DFT results

compound	space group	case	method	remark	result	expt.
Ag2In2GeSe6	Cc	holes	r2SCAN with spin–orbit coupling	The undoped crystal's own electrons and holes change the coefficient by 10 μV/K or more up to 10¹⁹ per cm³ at 900 K, and the second set's often at heavier doping and lower temperature too. Those values, of which some even have their sign reversed, hang on the gap, and on giving electrons and holes the same relaxation time. r2SCAN usually makes a gap too narrow. HSE06 gives these bands a gap of 1.34 eV	peak thermoelectric power factor per relaxation time at 300 K 5.4 ×10¹⁰ W/(m K² s); peak thermoelectric power factor per relaxation time at 600 K 14 ×10¹⁰ W/(m K² s); peak thermoelectric power factor per relaxation time at 900 K 21 ×10¹⁰ W/(m K² s)	-
BaNdCuO2(BO3)	P4bm	-	r2SCAN and HSE06	signs depend on the cell's orientation	piezoelectric constant e15 0.24 C/m2; piezoelectric constant e31 0.16 C/m2; piezoelectric constant e33 1.41 C/m2	-
Cu1 Ni1 O7 P2	C2, monoclinic	-	r2SCAN+U	without LO-TO splitting	highest Γ-point phonon frequency 1169 cm-1	-
β-Cd2(OH)3Cl	-	-	r2SCAN meta-GGA	without LO-TO splitting	highest Γ-point phonon frequency 3758 cm-1	-
CrB-type tungsten monoboride	-	-	r2SCAN meta-GGA	-	maximum phonon wavenumber 717 cm-1; mean phonon frequency 365 cm-1; ΘD from the first moment of the phonon DOS 700 K; largest frequency gap in the phonon band structure 252 cm-1; ZPE 67.8 meV per atom; specific heat capacity at constant volume cV (T = 298 K) 0.192 kJ/(kg K)	WB (I41/amd): Debye temperature = 391 K (calorimetric, low-temperature specific heat)
Ca2 Co1 Cu1 N2	Pmmm, orthorhombic	at 600 K	r2SCAN meta-GGA	-	frequency at which the normalised accumulated lattice thermal conductivity for 100 nm crystallites reaches 50% 137 cm-1; frequency at which the normalised accumulated lattice thermal conductivity for 100 nm crystallites reaches 90% 300 cm-1	-
Bi1 Hf2 In1 Ni2	I-42d, tetragonal	at 300 K	r2SCAN meta-GGA	-	single-grain lattice thermal conductivity κl (a axis, 100 nm grain) 7.3 W/(m·K); κL ∥ b (within one 100 nm grain) 7.3 W/(m·K); lattice contribution to the thermal conductivity along c within one grain of size 100 nm 6.3 W/(m·K)	-
Li2BaSiS4	I-42m	at 300 K	r2SCAN meta-GGA	-	phonon thermal conductivity along the a axis 3.3 W/(m·K); lattice thermal conductivity along [010] 3.3 W/(m·K); κ_lat (c axis) 3.0 W/(m·K)	-
Ca5 P8	C2/m, monoclinic	-	r2SCAN meta-GGA	-	ωLO,max 497 cm-1	-
spinel CuCr2Te4	-	-	r2SCAN+rVV10	-	maximum phonon wavenumber 247 cm-1; mean phonon frequency 145 cm-1; ΘD from the first moment of the phonon DOS 278 K; largest frequency gap in the phonon band structure 27 cm-1; ZPE 26.9 meV per atom; specific heat capacity at constant volume cV (T = 298 K) 0.246 kJ/(kg K)	-
In1 Sb1 Se2	R-3m, rhombohedral	conduction-band electrons	HSE06 with spin–orbit coupling	-	maximum S²σ/τ at 600 K for abs(S) ≥ 100 μV/K 46 ×10¹⁰ W/(m K² s); maximum S²σ/τ at 900 K for abs(S) ≥ 100 μV/K 93 ×10¹⁰ W/(m K² s)	-
As4 Mg2 Si1 Sn1	I-4, tetragonal	-	r2SCAN+rVV10 and r2SCAN	-	frequency of the most intense Raman mode 184 cm-1; percentage contribution of the strongest mode to the total integrated Raman intensity 29; scattering efficiency of the strongest Raman-active phonon 2200 ×10⁻⁹ per cm per sr; total Raman scattering efficiency 7700 ×10⁻⁹ per cm per sr; average electronic contribution to the dielectric constant 9.17	-
Cu2 S2 Se1 Zr1	C2/m, monoclinic	conduction-band electrons	r2SCAN with spin–orbit coupling	The undoped crystal's own electrons and holes change the coefficient by 10 μV/K or more up to 10¹⁸ per cm³ at 600 K and up to 10¹⁹ at 900 K, and the second set's often at heavier doping and lower temperature too. Those values hang on the gap, and on giving electrons and holes the same relaxation time. r2SCAN usually makes a gap too narrow. HSE06 gives these bands a gap of 1.23 eV	Seebeck coefficient (1e+18 cm⁻³ doping, 300 K) -499 uV/K; Seebeck coefficient (1e+19 cm⁻³ doping, 300 K) -304 uV/K; Seebeck coefficient (1e+20 cm⁻³ doping, 300 K) -135 uV/K; Seebeck coefficient (1e+21 cm⁻³ doping, 300 K) -20 uV/K	-
silicon carbide (SiC)	P3m1, trigonal	-	r2SCAN meta-GGA	-	temperature derivative of the valence band maximum energy at 300 K without thermal expansion 0.11 meV/K; fixed-lattice zero-point renormalisation of the valence band edge 112 meV; valence band edge shift at 300 K (fixed lattice) 127 meV	-
Sb3 Sc1 Te6	R-3m, rhombohedral	-	r2SCAN+rVV10 and r2SCAN	-	frequency of the most intense Raman mode 123 cm-1; percentage contribution of the strongest mode to the total integrated Raman intensity 27; scattering efficiency of the strongest Raman-active phonon 150000 ×10⁻⁹ per cm per sr; total Raman scattering efficiency 540000 ×10⁻⁹ per cm per sr; average electronic contribution to the dielectric constant 21.27	-
Ba3Cu2Al2F16	P21	-	r2SCAN meta-GGA	-	magnetization M 0.00 μ_B/atom	-